| Crystal | Case | Functional | Remark | Result |
|---|---|---|---|---|
| gaseous TiF2⁻ | doublet, anion of: titanium difluoride | ωB97X-D3(BJ) | - | ω_harm (mode 3 of 4, numbered by increasing wavenumber) 529 1/cm; ω_harm (mode 4 of 4, numbered by increasing wavenumber) 650 1/cm |
| surface reaction CHCHCHCHCHCC(ads) + O(ads) → CCHCHCHCHCC(ads) + OH(ads) on Mo(110) | - | RPBE//rev-vdW-DF2 | - | barrier height from the separately adsorbed reactants 1.63 eV |
| bare Ru(0001) surface | C atom (in C6H5CoO; bonded to O and Co, and to 3 Ru of the surface) of reacted CoCp(CO)2 (split into C6H5CoO (on Ru) and CO (on Ru)), coverage 0.99 per nm² | r2SCAN ΔSCF on r2SCAN+rVV10 geometries | its lab check passed, but had no case like this; other products may be lower | carbon 1s electron binding energy below the Fermi level after calibration against a single experimental peak 285.21 eV |
| bare (100)-oriented silicon surface with asymmetric dimers in a primitive (2×2) pattern | surface Si atom (bonded to 3 Si, and to B of the adsorbate; 0.3 Å below the adsorbate-free surface's top heavy atom) beside intact adsorbed BH3, coverage 0.85 per nm² | r2SCAN ΔSCF on r2SCAN+rVV10 geometries | its lab check passed, but had no case like this; partly dissociated, with a bond stretched by over 18% | BE(Si 2p3/2) relative to E_vac of the surface prior to adsorption (single-line experimental calibration) 104.05 eV; ΔEB(Si 2p3/2) relative to the substrate line -0.19 eV; initial-state contribution to the Si 2p3/2 core-level shift relative to the substrate peak -0.28 eV; Si 2p3/2 final-state shift vs. the substrate line 0.09 eV |
| monoclinic (P21/c) HfO2 with uncompensated vacancies on 4.69% of the O sites | stress-free, Hf32O61 cell | DFT-HSE06 | not checked against measurements | minimum pseudocubic lattice parameter 5.121 Å; pseudocubic lattice parameter bpc, with apc ≤ bpc ≤ cpc 5.172 Å; largest of the three pseudocubic cell lengths 5.283 Å |
| InGaZnO₄ quenched into the amorphous state at 3 K ps⁻¹ | Zn atom (neighbours O at 1.92, 1.93 and 2.12 Å; H at 1.63 Å; nearest metal Ga at 3.03 Å; 1.63 Å from the defect) at interstitial H (charge -1; as H on metal; nearest metals Zn at 1.6 Å, In at 1.8 Å, In at 3.4 Å, In at 3.4 Å and Zn at 3.4 Å) | DFT-r2SCAN | such values missed their lab check; a learned potential made the glass; usually not the lowest form at this charge; includes a lasting rearrangement of the glass | electric quadrupole interaction constant C_Q(⁶⁷Zn) 23.7 MHz; electric field gradient asymmetry parameter 0.85 |
| the gas-phase reaction InMe2(NHtBu) → InMe2(NH2) + Me2C=CH2 | - | ωB97M(2)//PBE0-D3(BJ) | not checked against measurements | ΔH_298K for the reaction 66.2 kJ/mol |
| a 6-atom Ru cluster on α-cristobalite SiO2(101) with 4.9 NH2 per nm² | lowest form found, unreacted with the surface | rev-vdW-DF2 | the same calculation in r2SCAN+rVV10 missed its lab check; may include a change of the surface itself; the surface is metastable, as it has a lower form | excess energy per atom relative to the bulk metal 2.85 eV; average binding energy per atom of the supported cluster, free-atom reference (positive = bound) 4.31 eV; splitting energy into 4-atom + 2-atom adsorbed clusters 4.78 eV |
| gaseous IrHCl3⁺ | singlet, cation of: trichlorohydridoiridium | r2SCAN-D4//ωB97X-D3(BJ) | - | ΔE_elec(triplet − singlet) 0.74 eV |
| gas-phase dissociation ZnEt2(PMe3)⁺ → ZnEt2⁺ + PMe3 | - | ωB97M-V//ωB97X-D3(BJ) | not checked against measurements | dissociation energy at 0 K 1.78 eV |
| the reaction Ti(CH3CH(CH3)O)2(NH2)* → Ti(CH3CH(CH3)O)(NH2)* + CH3CH(CH3)O* on N/Ti-terminated TiN(100) | - | optB88-vdW//rev-vdW-DF2 | this method puts whole depositions too far uphill | reaction energy relative to isolated adsorbed species, without coadsorbate interactions 0.90 eV |
| a-Si₃N₄ with 4.3 NH₂/nm² and 4.3 NH/nm² | reaction N-H* + HfCp(NMe2)3 → N-Hf(C5H5)(NMe2)2* + HNMe2 (HfCp(NMe2)3 = (cyclopentadienyl)tris(dimethylamido)hafnium) at a full inhibitor layer of benzenethiol (bound by PhSH + NH2* → C6H5S* + NH3; 3.4 per nm²), 1.16 nm² cell | rev-vdW-DF2//r2SCAN+rVV10 | not checked against measurements; from a constrained structure, not a true saddle; its edge-sharing tetrahedra may be unusually reactive; one patch of a glass that a learned potential made; the slab has a lower form | ETS − E(separated reactants) 6.64 eV; activation barrier from the adsorbed state 7.31 eV; shift of the transition-state energy by the inhibitor, inhibited less uninhibited surface, each at its best site 6.94 eV |